{"formula": "CSe2 (carbon diselenide)", "sg": "Pa-3, no. 205", "xc": "HSE06", "calculated lowest direct band-gap energy E_dir [eV]": 3.298}
{"formula": "PbSnCd2Se4", "sg": "R3m, no. 160", "case": "constrained to the PbSnZn2Se4 lattice", "xc": "PBEsol", "DOS within ~0.2 eV of EF [states/eV per atom]": 0.070}
{"formula": "Ga3AlN2Sb2", "sg": "Pm, no. 6", "xc": "r²SCAN", "formation energy per atom [eV/atom]": -0.18}
{"formula": "InGa2", "sg": "I4/mmm, no. 139", "case": "+1% biaxial strain parallel to (001)", "xc": "r2SCAN+SOC", "DOS within ~0.2 eV of EF [states/eV per atom]": 0.402, "avg. Fermi velocity vF [10⁵ m/s]": 14.00}